| Formula | System | Functional | Remark | Result |
|---|---|---|---|---|
| c-boron nitride | As_N, neutral charge state | PBEsol (partly with r2SCAN force constants) + T-matrix | not checked against measurements | lowest resonant phonon-scattering frequency, sharp or broad, from the scattering phase shifts 8.3 THz |
| non-crystalline Ga-Zn oxide of metal composition Ga:Zn = 1:5 | O atom (bonded to 1 Ga and 3 Zn; 2.85 Å from the defect) at an O vacancy holding one H (charge +1; as H on metal; the missing O was bonded to 1 Ga and 3 Zn; nearest metals Ga at 1.7 Å, Zn at 2.0 Å, Zn at 2.3 Å, Zn at 2.4 Å and Zn at 3.4 Å) | HSE06 on r2SCAN geometries | such values missed their lab check; a learned potential made the glass | ¹⁷O quadrupole coupling constant (C_Q) 3.34 MHz |